First-principles data

Compound  Case  Theory  Remark  Lower limit of log10 r_uptake(Cu(111)) − log10 r_uptake(SiOCH) at 150 °C  Upper bound on log10 of the uptake-rate ratio, Cu(111) to SiOCH, at 150 °C
bare Cu(111) versus methylated amorphous SiO2 (a model of SiOCH), with 2.8 Si-CH3 and 1.4 OH per nm²  initial uptake of bis(ethylcyclopentadienyl)ruthenium after the inhibitor 1-hexyne (100 Pa; a full layer wherever it stays), precursor at 10 Pa  transition-state theory on rev-vdW-DF2//r2SCAN+rVV10 (no better than guessing on published processes)  this method missed its lab check on sticking probabilities; first steps on ideal surfaces, not a film's selectivity; one patch of a glass that a learned potential made; the limits are for a further step that takes 1 s or no time; the slab may have a lower form; this approach missed its lab check on selectivity; uptake on Cu(111) is rough; uptake on SiOCH may be too high  12.1  17.2